First-principles data

Zr6MnFe5 (No. 71) was studied in r2SCAN + SOC, where its magnetocrystalline anisotropy constant equals 0.014 MJ/m³ and its magnetic anisotropy energy (MAE) equals 0.0030 meV per magnetic atom.
The 197Au Mössbauer spectrum of La2Cu3AuGa4 (No. 115) was studied in r2SCAN, where its Au Mössbauer ΔEQ equals -0.59 mm/s, its Vzz(Au) equals -5.59 ×10²¹ V/m² and its Au quadrupolar asymmetry parameter ηQ equals 0.00.
C26H46Si2 (No. 2) was studied in r2SCAN+rVV10, where its mean atoms-in-molecules (AIM) charge on H equals -0.01 e.
the Al0.6875Ga0.3125As0.5625Sb0.4375–Al0.9375In0.0625As heterointerface, pseudomorphic on InP(001) was studied in HSE06 + SOC, where its conduction band offset (Al0.9375In0.0625As relative to Al0.6875Ga0.3125As0.5625Sb0.4375) equals -0.364 eV.
A vacant sulfur site (Va_S) in La5O2NS4 (No. 12) (4i, frac. coords. 0.34 0 0.76, growth conditions minimizing the defect's E_form) was studied in r2SCAN with HSE06 band edges (remark: further charges may be stable), where its formation energy with the Fermi level at midgap equals 0.11 eV.
Within r2SCAN with HSE06 band edges, Re on Ta's site in B-Ta2O5 (C2/c) is found to have an ε(+2/+1) − Ev of 2.58 eV, an Ec − ε(+2/+1) of 2.12 eV, an ε(+1/0) − Ev of 2.93 eV, an Ec − ε(+1/0) of 1.76 eV, an ε(0/−1) − Ev of 3.14 eV and an Ec − ε(0/−1) of 1.55 eV.
Within r2SCAN, Sc3PdAuIn3 (No. 174) is found to have a Vzz(Au) of 13.1 ×10²¹ V/m², an Au quadrupolar asymmetry parameter ηQ of 0.00, an Au quadrupolar coupling constant CQ (absolute value) of 173 MHz and a position of the highest-frequency peak in the gold NQR spectrum of 86.6 MHz.
A vacant gallium site (Va_Ga) in ordered Ga0.5Al0.5Sb (No. 115) (in the growth environment that most promotes this defect) was studied in r2SCAN+rVV10 with HSE06 band edges, where its formation energy with the Fermi level at midgap equals 2.11 eV.